Crystal	System	Theory	Minimum Nb–F distance between central atom and ligand [Å]	Largest Nb–F separation between centre and ligand [Å]	R_Nb–N [Å]	Smallest F–Nb–F bond angle [deg]	Widest F–Nb–F angle [deg]	Smallest F–Nb–N valence angle [deg]
gaseous NbF5(py)	name: pentafluoro(pyridine)niobium	ωB97X-D3(BJ)	1.847	1.877	2.311	88	163	81